[r2SCAN+rVV10] TaNbRu2 (space group P4/mmm): formation energy = -0.32 eV per atom
[WC] galena (PbS) (space group Fm-3m): formation energy = -0.65 eV per atom [measured: formation enthalpy -100.4 kJ/mol (298 K)]